formula & space group & system & functional & remark & result \\
\hline
TiSn2SSe5 & P3m1 & - & r2SCAN+rVV10 & - & density 5.340 g/cm³; mean distance to the nearest neighbour 2.633 Å; lattice constant a 3.727 Å; lattice constant c 18.40 Å; mean distance from the Ti site to its 6 nearest neighbours 2.547 Å \\
monoclinic WAlO$_4$ & C2/m, no. 12 & -1.2% biaxial strain in the (001) plane & v2-sregTM & doubtful & hole mass (harmonic mean over directions) 4.732 m_e \\
rhombohedral CsHgN$_3$O$_6$ & R3, no. 146 & - & WC & - & hole mass (harmonic mean over directions) 1.320 m_e \\
orthorhombic Mn$_7$Ni & Pmmm, no. 47 & +4.5% biaxial strain in the (001) plane & r2SCAN meta-GGA & doubtful & density of states within about 0.2 eV of the Fermi level 0.857 states/eV per atom; spin polarisation near the Fermi level 0.96 %; largest spin moment on one atom 2.992 μB \\
trigonal Mo$_2$Pt$_2$S$_5$Te$_3$ & P3m1, no. 156 & - & r2SCAN+D3(BJ) & - & density of states within about 0.4 eV of the Fermi level 0.424 states/eV per atom \\
monoclinic HfZr$_2$TaSe$_8$ & P2/m, no. 10 & +2.4% uniaxial strain along [100] & r2SCAN+D3(BJ) & - & volume 24.8 Å³/atom \\
monoclinic Sc$_3$Pd$_4$Zn$_2$ & C2/m, no. 12 & - & r2SCAN meta-GGA & - & density of states within about 0.2 eV of the Fermi level 0.472 states/eV per atom; shear modulus (Hill average) 36.13 GPa; Young's modulus (Hill average) 98.06 GPa; Poisson's ratio (Hill average) 0.357; longitudinal speed of sound in a polycrystal 4.629 km/s; transverse speed of sound in a polycrystal 2.183 km/s \\
monoclinic CuCdAlO$_3$ & Cm, no. 8 & - & RPA@r2SCAN & - & energy of formation -1.79 eV/atom \\
orthorhombic MnZn$_3$Te$_2$Se$_2$ & Cmm2, no. 35 & - & r2SCAN meta-GGA & not the ground state & net moment 0.62 μB/atom \\
Ga7Bi3As2Sb2 & R3m & - & r2SCAN meta-GGA & - & density 6.298 g/cm³; mean distance to the nearest neighbour 2.596 Å; lattice constant a 4.314 Å; lattice constant c 74.03 Å; mean distance from the Ga site to its 4 nearest neighbours 2.644 Å \\
zinc-blende WC & - & - & BEEF-vdW & - & density of states within about 0.2 eV of the Fermi level 0.567 states/eV per atom; mean Fermi velocity 4.135 10⁵ m/s; energy relative to the P4/nmm structure 270.9 meV/atom \\
trigonal Ga$_4$AlBAs$_6$ & P3m1, no. 156 & on the lattice of Ga4AlBP6 & PET-OMat-S (machine-learned potential) & - & bulk modulus 120 GPa \\
tetragonal CsRbNiH$_4$ & I$\bar{4}$m2, no. 119 & - & PET-OMat-S (machine-learned potential) & - & volume 21.9 Å³/atom \\
tetragonal Ti$_2$Nb$_2$WRu$_3$ & P4mm, no. 99 & - & HSE06 hybrid DFT & - & calculated band gap 0.00 eV \\
orthorhombic Pt$_2$NiCuAl$_6$ & Amm2, no. 38 & - & mBEEF & - & density of states within about 0.2 eV of the Fermi level 0.231 states/eV per atom \\
NbSeSH & R3m & -4.5% uniaxial strain along [11-20], other dimensions held & rVV10 & - & calculated band gap 1.30 eV \\
orthorhombic MgPbS$_2$ & Pmc2$_1$, no. 26 & on the lattice of MgHgS2 & HSE06 hybrid DFT & - & mean distance to the nearest neighbour 2.503 Å; mean distance from the Pb site to its 4 nearest neighbours 2.868 Å \\
orthorhombic ordered ZnS$_{0.25}$Se$_{0.75}$ & Pmc2$_1$, no. 26 & - & PET-MAD-S 1.6 (machine-learned potential) & - & volume 21.9 Å³/atom \\
Cd2WVN4 & P-6m2 & - & r2SCAN meta-GGA & - & density of states within about 0.2 eV of the Fermi level 0.262 states/eV per atom; spin polarisation near the Fermi level -51.90 %; largest spin moment on one atom 0.944 μB \\
rhombohedral YPd$_4$Cu$_2$Al & R$\bar{3}$m, no. 166 & - & DFT (PBEsol) & - & density of states within about 0.2 eV of the Fermi level 0.422 states/eV per atom \\
rhombohedral Sn$_2$GeS$_6$ & R$\bar{3}$, no. 148 & at 2 GPa & r2SCAN+rVV10 & - & hole mass (harmonic mean over directions) 0.721 m_e \\
tetragonal ordered Sn$_{0.2}$Si$_{0.8}$ & I4$_1$/amd, no. 141 & on the lattice of GeSi4 & GFN1-xTB (tight binding) & - & shear modulus (Hill average) 27.43 GPa; Young's modulus (Hill average) 75.86 GPa; elastic constant C11 157.8 GPa; elastic constant C12 72.21 GPa; elastic constant C13 92.44 GPa; elastic constant C33 139.3 GPa \\
trigonal RaSb$_2$O$_6$ & P$\bar{3}$1m, no. 162 & - & DFT (PBEsol) & - & bulk modulus 92 GPa \\
tetragonal Rh$_2$CoPb & I4/mmm, no. 139 & - & DFT (PBEsol) & - & density of states within about 0.2 eV of the Fermi level 1.107 states/eV per atom; mean Fermi velocity 2.525 10⁵ m/s; spin polarisation near the Fermi level -53.91 %; largest spin moment on one atom 1.720 μB; orbital moment of the most magnetic element 0.147 μB; shear modulus (Hill average) 59.82 GPa \\
tetragonal Cu$_4$Si & I4/m, no. 87 & - & rVV10 & - & density of states within about 0.2 eV of the Fermi level 0.256 states/eV per atom \\
tetragonal TlS & I4/mcm, no. 140 & on the lattice of TlSe & MACE-MPA-0 (machine-learned potential) & - & lowest optical phonon at the zone centre (negative if imaginary) -33.79 cm⁻¹ \\
monoclinic HfNbCoGe$_2$ & C2/m, no. 12 & +2% biaxial strain in the (001) plane, other dimensions held & r2SCAN meta-GGA & - & density of states within about 0.2 eV of the Fermi level 0.504 states/eV per atom; mean in-plane stress, positive in tension 7.628 GPa \\
rhombohedral CaAl$_2$ & R$\bar{3}$m, no. 166 & - & r2SCAN meta-GGA & - & density of states within about 0.2 eV of the Fermi level 0.387 states/eV per atom; mean Fermi velocity 7.749 10⁵ m/s \\
Ge2Bi2Se5 & - & sheet, +1% biaxial strain in its plane & mTASK & - & hole mass (harmonic mean over directions) 2.116 m_e \\
rhombohedral La$_4$AuAg$_2$In & R$\bar{3}$m, no. 166 & - & HSE06 hybrid DFT & - & calculated band gap 0.00 eV \\
orthorhombic PtNi$_7$ & Cmmm, no. 65 & +1.6% biaxial strain in the (001) plane & PBEsol+DMFT & - & largest lasting moment of a d shell in the paramagnet 0.337 μB; largest instantaneous moment of a d shell 1.048 μB; mass enhancement of the quasiparticles 2.157 \\
tetragonal Ti$_5$TaSb$_2$ & P$\bar{4}$m2, no. 115 & - & MACE-MPA-0 (machine-learned potential) & - & volume 17.6 Å³/atom \\